Calculations on a supported Rh_3 cluster on a graphene sheet (lowest form found, unreacted with the surface) with r2SCAN+rVV10 (remark: this method missed its lab check) yield an E_b = [n E_adatom/slab − E_cluster/slab − (n − 1) E_slab]/n of 1.12 eV, a detachment energy of one atom to an isolated adatom of 1.95 eV, an excess energy per atom relative to the bulk metal of 3.27 eV and a per-atom atomisation energy of the adsorbed cluster into gas-phase atoms, leaving the clean slab of 2.52 eV.
With RPBE, we obtain for a 4-atom Ru cluster on bare IrO2(110) (lowest form found, unreacted with the surface) (remark: the same calculation in r2SCAN+rVV10 missed its lab check; may include a change of the surface itself; the thin slab distorts) an E_b = [n E_adatom/slab − E_cluster/slab − (n − 1) E_slab]/n of 1.23 eV and a detachment energy of one atom to an isolated adatom of 2.35 eV.
With r2SCAN+rVV10, we obtain for Pd3 cluster on Co(0001) (lowest form found, unreacted with the surface) (remark: this method missed its lab check) an E_b = [n E_adatom/slab − E_cluster/slab − (n − 1) E_slab]/n of 0.27 eV, a detachment energy of one atom to an isolated adatom of 0.49 eV and a per-atom atomisation energy of the adsorbed cluster into gas-phase atoms, leaving the clean slab of 4.16 eV.
Calculations on the clean α-Al2O3(0001) surface with an adsorbed Ti_5 cluster (lowest form found, unreacted with the surface) with r2SCAN+rVV10 (remark: this method missed its lab check; a much lower form may have been missed) yield an E_b = [n E_adatom/slab − E_cluster/slab − (n − 1) E_slab]/n of 0.60 eV, a detachment energy of one atom to an isolated adatom of 0.81 eV, an excess energy per atom relative to the bulk metal of 0.90 eV, a per-atom atomisation energy of the adsorbed cluster into gas-phase atoms, leaving the clean slab of 3.97 eV and a reaction energy for dissociation into adsorbed fragments of 3 and 2 atoms of 0.73 eV.
Calculations on Ti_5 on monolayer h-BN (lowest form found, unreacted with the surface) with rev-vdW-DF2 (remark: the same calculation in r2SCAN+rVV10 missed its lab check) yield an E_b = [n E_adatom/slab − E_cluster/slab − (n − 1) E_slab]/n of 2.27 eV, a detachment energy of one atom to an isolated adatom of 2.90 eV, an excess energy per atom relative to the bulk metal of 2.19 eV, a per-atom atomisation energy of the adsorbed cluster into gas-phase atoms, leaving the clean slab of 3.19 eV and a reaction energy for dissociation into adsorbed fragments of 3 and 2 atoms of 3.16 eV.
With RPBE, we obtain for a 5-atom Zn cluster on Ru(0001) (lowest form found, unreacted with the surface) (remark: the same calculation in r2SCAN+rVV10 missed its lab check; a larger cell may hold a lower, longer shape) an E_b = [n E_adatom/slab − E_cluster/slab − (n − 1) E_slab]/n of 0.03 eV, a detachment energy of one atom to an isolated adatom of 0.10 eV, an excess energy per atom relative to the bulk metal of -0.52 eV, a per-atom atomisation energy of the adsorbed cluster into gas-phase atoms, leaving the clean slab of 1.26 eV and a reaction energy for dissociation into adsorbed fragments of 3 and 2 atoms of 0.18 eV.
Calculations on Mo_5 on TiN(111) with the next N plane completely substituted by NH groups (lowest form found, unreacted with the surface) with r2SCAN+rVV10 (remark: this method missed its lab check; rests on an intact structure that is metastable against reacting with the surface; an idealized termination) yield an E_b = [n E_adatom/slab − E_cluster/slab − (n − 1) E_slab]/n of 0.90 eV, a detachment energy of one atom to an isolated adatom of 0.96 eV, an excess energy per atom relative to the bulk metal of 2.51 eV, a per-atom atomisation energy of the adsorbed cluster into gas-phase atoms, leaving the clean slab of 3.48 eV and a reaction energy for dissociation into adsorbed fragments of 3 and 2 atoms of 2.51 eV.
With RPBE, we obtain for Ti6 cluster on Mo(110) (lowest form found, unreacted with the surface) (remark: the same calculation in r2SCAN+rVV10 missed its lab check) an E_b = [n E_adatom/slab − E_cluster/slab − (n − 1) E_slab]/n of 0.35 eV, a detachment energy of one atom to an isolated adatom of 0.43 eV, an excess energy per atom relative to the bulk metal of -0.22 eV, a per-atom atomisation energy of the adsorbed cluster into gas-phase atoms, leaving the clean slab of 5.03 eV, a reaction energy for dissociation into adsorbed fragments of 4 and 2 atoms of 0.46 eV and a reaction energy for dissociation into adsorbed fragments of 3 and 3 atoms of 0.61 eV.
With r2SCAN+rVV10, we obtain for Al_3 on clean GaN(10-10) (lowest form found, unreacted with the surface) (remark: this method missed its lab check; the program warned about an electronic state) an E_b = [n E_adatom/slab − E_cluster/slab − (n − 1) E_slab]/n of 0.43 eV, a detachment energy of one atom to an isolated adatom of 0.66 eV, an excess energy per atom relative to the bulk metal of 0.22 eV and a per-atom atomisation energy of the adsorbed cluster into gas-phase atoms, leaving the clean slab of 3.52 eV.
Calculations on W_4/ZnO(10-10) (wurtzite, bare surface) (lowest form found, unreacted with the surface) with PBEsol (remark: the same calculation in r2SCAN+rVV10 missed its lab check; rests on an intact structure that is metastable against reacting with the surface) yield an E_b = [n E_adatom/slab − E_cluster/slab − (n − 1) E_slab]/n of 3.23 eV, a detachment energy of one atom to an isolated adatom of 4.46 eV, an excess energy per atom relative to the bulk metal of 3.05 eV, a per-atom atomisation energy of the adsorbed cluster into gas-phase atoms, leaving the clean slab of 6.10 eV and a reaction energy for dissociation into adsorbed fragments of 2 and 2 atoms of 3.95 eV.
Calculations on 5-atom Mo cluster on clean Si(100), p(2×2) asymmetric-dimer reconstruction (lowest form found, unreacted with the surface) with PBEsol (remark: the same calculation in r2SCAN+rVV10 missed its lab check; an atom lies within the surface; rests on an intact structure that is metastable against reacting with the surface) yield an E_b = [n E_adatom/slab − E_cluster/slab − (n − 1) E_slab]/n of 0.33 eV, an excess energy per atom relative to the bulk metal of 1.18 eV, a per-atom atomisation energy of the adsorbed cluster into gas-phase atoms, leaving the clean slab of 5.94 eV and a reaction energy for dissociation into adsorbed fragments of 3 and 2 atoms of 1.46 eV.
With RPBE, we obtain for a 2-atom Pd cluster on bare NiSi(010), in the setting Pnma, whose b is the shortest axis (lowest form found, including any reaction with the surface) (remark: the same calculation in r2SCAN+rVV10 missed its lab check; may include a change of the surface itself; it reacts with the surface, and a lower structure may well be missing; the thin slab distorts; the surface is metastable, as it has a lower form) an E_b = [n E_adatom/slab − E_cluster/slab − (n − 1) E_slab]/n of 0.01 eV and a per-atom atomisation energy of the adsorbed cluster into gas-phase atoms, leaving the clean slab of 4.04 eV.